{"compound": "bare Co(0001)", "system": "reaction Mo(NMe2)4 → Mo(NMe2)3* + NMe2* (Mo(NMe2)4 = tetrakis(dimethylamido)molybdenum), 0.84 nm² cell, gas at 10 Pa", "method": "transition-state theory on optB88-vdW//r²SCAN+rVV10", "remark": "r2SCAN+rVV10 missed its lab check on sticking probabilities; crowded by its periodic images; the product can fall back, so it assumes a further step that takes 1 s", "log10 of the net rate per site in s⁻¹, ignoring competing reactions (150 °C)": 1.2, "log10 of the net rate per site in s⁻¹, ignoring competing reactions (250 °C)": 1.2, "log10 of the net rate per site in s⁻¹, ignoring competing reactions (350 °C)": 1.2, "log10 of the net rate per site in s⁻¹, ignoring competing reactions (450 °C)": 0.8}
{"compound": "elementary step MoO(NH3)(OH)* → MoO(NH2)(OH)* + H* on β-Mo2N(001) (Mo/N termination)", "method": "rev-vdW-DF2", "remark": "this method missed its lab check; the barrier may be too low, as DFT didn't follow the whole path", "activation barrier from the adsorbed reactant [eV]": 1.11}
{"compound": "polar orthorhombic (Pca21) ZrO2 with Ge on 3.12% of the cation sites", "system": "stress-free, one quasi-random Zr31GeO64 cell, uniform polarization reversal with the polar and spacer layers swapping roles", "method": "r2SCAN meta-GGA", "remark": "the same calculation in r2SCAN+rVV10 missed its lab check; real films switch at far lower fields", "intrinsic coercive field from the path's steepest slope (forward) [MV/cm]": 8.3, "intrinsic coercive field from the path's steepest slope (backward) [MV/cm]": 8.1}
{"compound": "adsorbate-free Rh (111) facet", "system": "I atom (bonded to 3 Rh of the surface; one of 3 alike) of reacted SiI4 (split into ISi (on Rh) and 3 × I (on Rh)), coverage 1.01 per nm²", "method": "r²SCAN+rVV10", "remark": "other products may be lower", "shortest bond length I-Rh (to the surface) [Å]": 2.65, "longest bond length I-Rh (to the surface) [Å]": 2.69, "height above the adsorbate-free surface's top heavy atom [Å]": 2.2}
{"compound": "Ruddlesden-Popper Ca2TiO4", "system": "(001) film at 0% biaxial strain, space group Pbca", "method": "r²SCAN+rVV10", "remark": "not checked against measurements", "strain energy relative to the stress-free cell [meV per formula unit]": 0.6, "mean in-plane stress (positive if tensile) [GPa]": 0.0}
{"compound": "bare C54-TiSi2(001)", "system": "tetrakis(dimethylamido)hafnium adsorbed on a full inhibitor layer of acetylacetone (enol) (bound by Hacac → C5H7O2* + H*; 2.6 per nm²), 1.57 nm² cell, gas at 10 Pa", "method": "transition-state theory on optB88-vdW//r²SCAN+rVV10", "remark": "not checked against measurements; the slab has a lower form; with estimated vibrations", "log10 of the equilibrium fractional coverage by the intact molecule, ignoring reactions (250 °C)": -7.7}
{"compound": "clean Mo(110) vs. amorphous SiO2 with 4.1 OH/nm²", "system": "initial uptake of MoOF4 after the inhibitor acetylacetone (enol) (100 Pa; a layer with a one-molecule gap in each cell wherever it stays), precursor at 10 Pa", "method": "transition-state theory on optB88-vdW//r²SCAN+rVV10 (no better than guessing on published processes)", "remark": "r2SCAN+rVV10 missed its lab check on sticking probabilities; first steps on ideal surfaces, not a film's selectivity; one patch of a glass that a learned potential made; the limits are for a further step that takes 1 s or no time; the slab has a lower form; this approach missed its lab check on selectivity; uptake on Mo(110) may be too high", "lower limit of log10 of the uptake rate on Mo(110) over that on SiO2 (550 °C)": 0.4, "upper limit of log10 of the uptake rate on Mo(110) over that on SiO2 (550 °C)": 1.5}
{"compound": "a 2-atom Rh cluster on β-Si3N4(10-10) with 4.5 NH2 and 4.5 NH per nm²", "system": "unreacted with the surface", "method": "HSE06+D3(BJ)//r²SCAN+rVV10", "remark": "the same calculation in r2SCAN+rVV10 missed its lab check; may include a change of the surface itself; an atom lies within the surface", "energy of the heaped or upright form less the flat-lying form [eV]": -0.19}
{"compound": "bare Ru(0001)", "system": "reaction HfCl4 → HfCl3* + Cl* at a full inhibitor layer of (dimethylamino)trimethylsilane (bound by SiMe3(NMe2) → SiC5H14N* + ½ H2; 1.9 per nm²), 1.57 nm² cell, gas at 10 Pa", "method": "transition-state theory on rev-vdW-DF2//r²SCAN+rVV10", "remark": "not checked against measurements; from a constrained structure, not a true saddle; the inhibitors move aside, over an unknown barrier; the top may be a constrained point on the way into the layer; with estimated vibrations", "Arrhenius activation energy of the reaction from the adsorbed state (250 °C) [eV]": 0.78, "log10 of the rate constant of the reaction from the adsorbed state in s⁻¹ (250 °C)": 5.4, "log10 of the reverse rate constant in s⁻¹ (250 °C)": -3.5, "log10 of the reaction probability per collision (250 °C)": -8.8}
{"compound": "gas-phase reaction Fe(dmap)3 → Fe(dmap)2 + dmap", "system": "dmap: 1-dimethylamino-2-propoxo", "method": "r²SCAN-D4//PBE0-D3(BJ)", "remark": "not checked against measurements; a ground state's spin is unsure", "bond dissociation enthalpy at 298 K [kJ/mol]": 264.5}
{"compound": "pristine (0001) facet of α-phase Al2O3", "system": "surface Al atom (bonded to 3 O, and to C of the adsorbate; 0.6 Å above the adsorbate-free surface's top heavy atom) beside reacted GaEt3 (split into C4H10Ga (on Al and O) and C2H5 (on Al)), coverage 0.73 per nm²", "method": "r²SCAN+rVV10", "remark": "other products may be lower", "shortest bond length Al-O [Å]": 1.73, "longest bond length Al-O [Å]": 1.87, "bond length Al-C (to the adsorbate) [Å]": 1.98}
{"compound": "the reaction SiCl2* → SiCl* + Cl* on Si-terminated Mo3Si(110)", "method": "harmonic transition-state theory on rev-vdW-DF2", "remark": "this method missed its lab check on barriers", "log10 of the forward rate constant in s⁻¹ (200 °C)": 8.3, "log10 of the forward rate constant in s⁻¹ (300 °C)": 9.1, "log10 of the forward rate constant in s⁻¹ (400 °C)": 9.6, "log10 of the backward rate constant in s⁻¹ (300 °C, per site at unit coverages)": 8.8, "log10 of the reaction probability per collision from the gas (300 °C)": 0.0}
{"compound": "InP", "system": "defect pair of hydrogen at an interstitial site and a missing phosphorus atom, in its lowest form at each charge", "method": "DD-r²SCAN", "lowest principal value of the elastic dipole (positive if it expands the crystal) (charge 0) [eV]": -11.2, "middle principal value of the elastic dipole (positive if it expands the crystal) (charge 0) [eV]": -8.6, "highest principal value of the elastic dipole (positive if it expands the crystal) (charge 0) [eV]": 0.0}
{"compound": "adsorbate-free W (110) facet", "system": "O atom (in C5O5W; bonded to C, and to W of the surface) of reacted W(CO)6 (split into C5O5W (on W) and CO (on W)), coverage 0.88 per nm²", "method": "RPBE ΔSCF on r²SCAN+rVV10 geometries", "remark": "its lab check passed, but had no case like this; other products may be lower", "core-level O 1s binding energy (from the Fermi level, calibrated to one measured line) [eV]": 530.88}
{"compound": "otherwise H-covered Si(001)-2×1", "system": "reaction GeCl4(g) → GeCl3* + Cl* (dissociative adsorption) at the two atoms of one dimer (bare Si and bare Si), 2.36 nm² cell", "method": "rev-vdW-DF2//r²SCAN+rVV10", "remark": "r2SCAN+rVV10 missed its lab check on barriers", "activation barrier (from the adsorbed state) [eV]": 0.17, "transition-state energy (relative to the separated reactants) [eV]": -0.24, "reverse barrier [eV]": 2.91, "overall barrier (largest rise from any state to a later one) [eV]": 0.17}
{"compound": "AlN(0001):H", "system": "reaction CH3(g) + H* → CH4(g) (abstraction by a radical) at a surface Al atom, H on three top atoms in four, 1.00 nm² cell", "method": "transition-state theory on r²SCAN+rVV10", "remark": "this method missed its lab check on barriers", "log10 of the rate of crossing the barrier in s⁻¹ (from the gas at 1 Torr, per free site, 1350 °C)": 4.8, "log10 of the rate of crossing the barrier in s⁻¹ (from the gas at 1 Torr, per free site, 1600 °C)": 4.6, "log10 of the rate constant of crossing the barrier in s⁻¹ (from the adsorbed state, 1100 °C)": 11.0, "log10 of the rate constant of crossing the barrier in s⁻¹ (from the adsorbed state, 1350 °C)": 11.2, "log10 of the rate constant of crossing the barrier in s⁻¹ (from the adsorbed state, 1600 °C)": 11.4}
{"compound": "cleavage of the Si–N bond by HF in water for the Si(CH3)3-NHSiH3 cluster model of SiCN", "system": "3 further explicit waters, etchant at 1 mol/L, associative path", "method": "LC-ωPBE-D3(BJ)/SMD//B3LYP-D4", "remark": "this method missed its lab check; the change with temperature is unreliable; ωB97M-V's Si-N barriers are far below those from measured etch rates", "log10 of the Eyring rate per bond in s⁻¹ (80 °C, 1 mol/L of etchant)": 5.7}
{"compound": "low-density a-InGaZnO4 (ρ = 5.53 g/cm³)", "system": "O atom (bonded to 3 Ga; to 1 In and 3 Ga without the defect; 3.71 Å from the defect) at an O vacancy holding one H (charge +1; as H on metal; the missing O was bonded to 3 Ga and 1 Zn; nearest metals Ga at 2.1 Å, Zn at 2.2 Å, Ga at 2.4 Å, Ga at 2.5 Å and Ga at 3.1 Å)", "method": "r2SCAN meta-GGA", "remark": "not checked against measurements; a learned potential made the glass; the structure isn't a minimum in HSE06; without the cell's charged background, about 0.2 eV higher per unit of positive charge; with the core hole its sign may differ", "initial-state O 1s binding-energy shift (relative to its element's mean in the defect-free film) [eV]": -0.42, "initial-state O 1s binding-energy shift (relative to the same atom without the defect) [eV]": -0.57}
{"compound": "one Ne atom on free-standing monolayer 1H-WSe2 with two Se vacancies, one in each face and as close as they can be", "system": "in its physisorption well", "method": "HSE06-D3(BJ) on r²SCAN+rVV10 geometries", "calculated gap between the filled and empty levels at Γ (in a periodic sheet of 79 atoms) [eV]": 1.68}
{"compound": "isolated neutral Ga–Hg atom pair", "system": "lowest electronic state found, relative to the separate atoms", "method": "scalar-relativistic Hartree-Fock", "remark": "not checked against measurements", "interaction energy (0.8 Å apart) [eV]": 526.7, "interaction energy (0.9 Å apart) [eV]": 328.5, "interaction energy (1 Å apart) [eV]": 210.0, "interaction energy (1.1 Å apart) [eV]": 133.5, "interaction energy (1.2 Å apart) [eV]": 85.25, "interaction energy (1.3 Å apart) [eV]": 55.03}
{"compound": "amorphous InZnO_x (In/Zn = 1/1)", "system": "In atom (bonded to 6 O; 2.89 Å from the defect) at interstitial H (charge -1; as a hydroxyl; nearest metals In at 2.6 Å, In at 2.6 Å, Zn at 2.7 Å, In at 2.7 Å and In at 2.9 Å)", "method": "HSE06 on r²SCAN geometries", "remark": "such values missed their lab check, which had only other elements; a learned potential made the glass; it may ionize in a larger cell; metals trap two of the electrons, and in HSE06 such forms are almost never as stable as charge +1; the sign means little, as η is near 1", "quadrupole coupling C_Q of ¹¹⁵In [MHz]": 145}
{"compound": "H⁻ + CH3CH⁺ (rearranged) ion-pair channel of gas-phase C2H5 under electron impact", "system": "parent molecule: ethyl radical", "method": "r²SCAN-D4//ωB97X-D3(BJ)", "remark": "not checked against measurements", "thermochemical threshold energy at 0 K [eV]": 11.25}
{"compound": "alpha-GeSe", "space_group": "Pnma", "system": "Li on Ge's site, with the pure elements as reservoirs", "method": "rev-vdW-DF2 with HSE06 band edges", "remark": "not checked against measurements", "formation energy with Fermi level in mid gap [eV]": -1.34, "most stable charge with Fermi level in mid gap [e]": -1}
{"compound": "ALD surface step Ni(CH3NC(CH3)NCH2)* → Ni* + CH3NC(CH3)NCH2* on the Al/Ni-terminated NiAl(110) slab", "method": "optB88-vdW//rev-vdW-DF2", "remark": "this method puts whole depositions too far uphill", "reaction energy (each species adsorbed separately) [eV]": 0.09}